{"formula": "P42/nmc ZrO2(001) on P-421m AgYTe2(001)", "xc": "r2SCAN+rVV10 with HSE06 band edges", "valence band discontinuity ΔE_v (positive if higher in ZrO₂) [eV]": -3.98, "conduction band discontinuity ΔE_c (positive if higher in ZrO₂) [eV]": 0.277}
{"formula": "orthorhombic Ag₂BaSnSe₄(010) with a hexagonal PdTe(0001) overlayer", "xc": "r2SCAN+rVV10", "d_min (film–substrate) [Å]": 2.45, "interface dipole [eV]": -0.250}
{"formula": "hexagonal SrAg₅(10-10) with an orthorhombic Cr₃C₂(001) overlayer", "xc": "r2SCAN+rVV10", "work of separation [J/m²]": 2.41, "d_min (film–substrate) [Å]": 2.43, "contact potential difference [eV]": 0.508}
{"formula": "C49 ZrSi₂(021) with a body-centered cubic Li(110) overlayer, lattice match 4", "xc": "r2SCAN+rVV10", "work of separation [J/m²]": 1.94, "d_min (film–substrate) [Å]": 2.49, "contact potential difference [eV]": -1.66}
{"formula": "face-centered cubic Au(110)/rhombohedral Bi₂Se₃(0001) stack", "xc": "r2SCAN+rVV10 with HSE06 band edges", "remark": "this method failed a lab check: a barrier's change between two metals on one substrate", "p-type Schottky barrier [eV]": 1.17}
{"formula": "D0a Cu₃Al(001) with a C49 HfGe₂(010) overlayer", "xc": "r2SCAN+rVV10", "work of separation [J/m²]": 2.73, "d_min (film–substrate) [Å]": 2.49, "contact potential difference [eV]": -1.04}
{"formula": "monoclinic Ca₂O₈Sn₃", "sg": "C2/m", "xc": "hybrid DFT (HSE06)", "electron complexity factor (HSE06)": 1, "HSE06 electron effective mass along the lightest direction [mₑ]": 0.33, "maximum eigenvalue of the electron effective mass tensor at the HSE06 level [mₑ]": 0.45, "assured N_v*K* for electrons (HSE06)": 1, "assured electron DOS mass m_de calculated with the HSE06 hybrid functional [mₑ]": 0.38, "minimum direct CB1–CB2 splitting near the CBM (HSE06, up to 5 eV) [eV]": 3.42}
{"formula": "t-ZrO₂(100) with an orthorhombic V₂MoO₈(010) overlayer", "xc": "r2SCAN+rVV10", "work of separation [J/m²]": 1.53, "d_min (film–substrate) [Å]": 2.01, "interface dipole [eV]": 1.25}
{"formula": "bilayer with PtO₂ on top of HgI₂", "xc": "HSE06 with r2SCAN's spin-orbit shift", "calculated band gap of HgI₂ [eV]": 2.56, "calculated band gap of PtO₂ [eV]": 3.43}
{"formula": "trigonal As₄CaMg₅", "sg": "P-3m1", "xc": "DFT (r2SCAN)", "shear modulus of elasticity [GPa]": 32, "tensile modulus [GPa]": 81}
{"formula": "hexagonal CdS(10-10) with a rhombohedral InSe(0001) overlayer", "xc": "r2SCAN+rVV10", "work of separation [J/m²]": 0.331, "d_min (film–substrate) [Å]": 3.01, "interface dipole [eV]": -0.821}
{"formula": "D0a Cu₃Al(001) with a cubic VN(100) overlayer", "xc": "r2SCAN+rVV10", "work of separation [J/m²]": 1.53, "d_min (film–substrate) [Å]": 2.00, "contact potential difference [eV]": -1.09}